{"compound": "HfN", "space_group": "P-62m", "system": "+3% biaxial strain in the (0001) plane", "method": "LDA", "average DOS within approximately ±0.2 eV of the Fermi level [states/eV per atom]": 0.636}
{"compound": "CoMn3", "space_group": "P4/nmm", "method": "optB88-vdW", "remark": "doubtful", "average DOS within approximately ±0.2 eV of the Fermi level [states/eV per atom]": 1.408, "largest local spin magnetic moment μ_spin [Bohr magnetons]": 0.558}
{"compound": "indium tin antimonide (InSnSb)", "space_group": "F-43m", "method": "TASK", "average DOS within approximately ±0.2 eV of the Fermi level [states/eV per atom]": 0.618, "⟨v_F⟩ [10⁵ m/s]": 10.00}
{"compound": "Mn3Fe2Ni2 intermetallic", "space_group": "Imm2", "system": "P = 5 GPa", "method": "PBEsol", "remark": "doubtful", "average DOS within approximately ±0.2 eV of the Fermi level [states/eV per atom]": 1.159, "spin polarization near the Fermi level [%]": 12.92, "largest local spin magnetic moment μ_spin [Bohr magnetons]": 1.848}
{"compound": "TiTaIrRu5 intermetallic", "space_group": "Pmm2", "method": "OFR2", "average DOS within approximately ±0.2 eV of the Fermi level [states/eV per atom]": 1.150}
{"compound": "MoAu3Te4", "space_group": "P-43m", "method": "HSE06", "average DOS within approximately ±0.2 eV of the Fermi level [states/eV per atom]": 0.248, "spin polarization near the Fermi level [%]": 99.80, "largest local spin magnetic moment μ_spin [Bohr magnetons]": 1.020}
{"compound": "hafnium tantalum tin selenide (HfTaSnSe6)", "space_group": "P3m1", "method": "LDA", "average DOS within approximately ±0.2 eV of the Fermi level [states/eV per atom]": 0.289}
{"compound": "Nb2CSe2", "space_group": "R-3m", "system": "+2% (0001) biaxial strain", "method": "r2SCAN+D3(BJ)", "remark": "doubtful: the average over energy may be far from the value at the Fermi level itself, and can even change the other way", "average DOS within approximately ±0.2 eV of the Fermi level [states/eV per atom]": 0.245}
{"compound": "Cd5Cu intermetallic", "space_group": "Pmmm", "method": "WC", "average DOS within approximately ±0.2 eV of the Fermi level [states/eV per atom]": 0.288}
{"compound": "europium palladium silicide (EuPd2Si2)", "space_group": "P4/nmm", "method": "MS-B86bl", "average DOS within approximately ±0.2 eV of the Fermi level [states/eV per atom]": 1.269, "spin polarization near the Fermi level [%]": 65.79, "largest local spin magnetic moment μ_spin [Bohr magnetons]": 6.458}
{"compound": "MoAl4 intermetallic", "space_group": "I4/m", "method": "LDA", "average DOS within approximately ±0.2 eV of the Fermi level [states/eV per atom]": 0.511}
{"compound": "TiRu2Ni intermetallic", "space_group": "I-4m2", "method": "r2SCAN", "average DOS within approximately ±0.2 eV of the Fermi level [states/eV per atom]": 0.959, "⟨v_F⟩ [10⁵ m/s]": 3.347}
{"compound": "Mg2Co2Ga3 intermetallic", "space_group": "C2/m", "method": "r2SCAN", "average DOS within approximately ±0.2 eV of the Fermi level [states/eV per atom]": 0.566}
{"compound": "MoPdPt intermetallic", "space_group": "Cmmm", "method": "HISS", "average DOS within approximately ±0.2 eV of the Fermi level [states/eV per atom]": 0.561, "G_H [GPa]": 118.8, "Young's modulus (Voigt–Reuss–Hill average) [GPa]": 309.2, "VRH Poisson's ratio": 0.302, "longitudinal sound velocity v_l (polycrystalline) [km/s]": 5.298, "S-wave velocity of the polycrystalline material [km/s]": 2.823}
{"compound": "AlIn2P2As", "space_group": "I4/mmm", "method": "optB88-vdW", "average DOS within approximately ±0.2 eV of the Fermi level [states/eV per atom]": 0.482}
{"compound": "Pt4GeTe5", "space_group": "R-3m", "method": "HSE06", "average DOS within approximately ±0.2 eV of the Fermi level [states/eV per atom]": 0.388}